Calculated properties

Calculations on γ-SeO₂ (-3% biaxial (001) strain at constant perpendicular cell length) with HSEsol yield a calculated min. direct gap of 5.345 eV.
With r²SCANh, we obtain for NaAg₂AlF₆ (Fm3̄m) a calculated min. direct gap of 4.175 eV.